[r²SCAN+rVV10] bare C54-TiSi2(001), surface Si atom (bonded to 3 Si and 4 Ti, and to Al of the adsorbate; 0.4 Å below the adsorbate-free surface's top heavy atom) beside intact adsorbed AlCl3, coverage 0.64 per nm² (remark: the thin slab distorts; the surface is metastable, as it has a lower form; at best metastable, as a reacted form is lower; a bond of the surface opens): smallest bond length d(Si–Si) = 2.34 Å, d_max(Si–Si) = 2.37 Å, distance from Si to its nearest bonded Ti neighbour = 2.53 Å, d_max(Si–Ti) = 2.96 Å, length of the Si-Al bond to the adsorbed species = 2.56 Å
[r²SCAN+rVV10] bare Si(100), with buckled dimers (p(2×2)), surface Si atom (bonded to 3 Si, and to N of the adsorbate; 0.4 Å below the adsorbate-free surface's top heavy atom; one of 2 alike) beside intact adsorbed Ti(NMe2)4, coverage 0.85 per nm² (remark: partly dissociated, with a bond stretched by over 18%): smallest bond length d(Si–Si) = 2.34 Å, d_max(Si–Si) = 2.38 Å, length of the Si-N bond to the adsorbed species = 1.85 Å
[r²SCAN+rVV10] buckled-dimer Si0.5Ge0.5(100)p(2×2) surface without adsorbates, surface Si atom (bonded to 2 Si and Ge; 0.9 Å below the surface's top heavy atom) (remark: one random arrangement of the alloy): smallest bond length d(Si–Si) = 2.32 Å, d_max(Si–Si) = 2.33 Å, silicon–germanium bond length = 2.46 Å